Calculated properties

| crystal | space group | method | result |
|---|---|---|---|
| tetragonal RuFe2Pt | P4/mmm | DFT-PBEsol | DOS near EF (about ±0.4 eV) 1.030 states/eV per atom; highest spin moment of any atom 2.496 Bohr magnetons |
| wurtzite BeSe | P63mc | MACE-MPA-0+D3(BJ) (machine-learned potential) | mean atomic volume 17.3 A^3/atom |